Computed values

Calculations on Al_Zn (9-fold site) in Pt2Zn3Sn2 (P63/mmc) (1/18 substitution) with HSE yield a density of states within about 0.4 eV of the Fermi energy of 0.219 states/eV per atom.